Computed values

cubic BAs (F-43m) by r2SCAN meta-GGA => average ε∞ 9.318, n∞ (orientational average) 3.053, birefringence n∥ − n⊥ relative to the optic axis 0.000; vs measured: refractive index 3.04 (zincblende, at 908 nm)
ZnSr2O2Br2 (C2/m) by HLE16 => average ε∞ 2.973, n∞ (orientational average) 1.724
Sr3Ba3Se2Te4 (C2) by r²SCAN+D3(BJ) => average ε∞ 5.143, n∞ (orientational average) 2.268
Al4SiGe3P4 (Cm) by AK13 => average ε∞ 8.303, n∞ (orientational average) 2.881
α-Mg2C3, +6.75% shear strain between [001] and [010] by DFT-LDA => average ε∞ 5.643, n∞ (orientational average) 2.375
Li2TlGaTe4 (I-4), -1% uniaxial strain along [001] by DFT (PBEsol) (remark: doubtful) => average ε∞ 8.888, n∞ (orientational average) 2.981
ZnHgMg2Te4 (Pmm2) by DFT-LDA (remark: doubtful) => average ε∞ 8.247, n∞ (orientational average) 2.872
La2MgSiO6 (R-3) by SOGGA11 => average ε∞ 4.897, n∞ (orientational average) 2.213, birefringence n∥ − n⊥ relative to the optic axis 0.027
Ga4Te3Se3 (P1), at 2 GPa by DFT (PBEsol) (remark: doubtful) => average ε∞ 10.58, n∞ (orientational average) 3.253
AlIn2P2As (Cm) by DFT (PBEsol) (remark: doubtful) => average ε∞ 10.91, n∞ (orientational average) 3.303
OsSr2H6 (Fm-3m) by DFT (PBEsol) => average ε∞ 4.422, n∞ (orientational average) 2.103, birefringence n∥ − n⊥ relative to the optic axis 0.000
Sr2La2Ag2SeS5 (Cm) by r2SCAN meta-GGA => average ε∞ 6.045, n∞ (orientational average) 2.459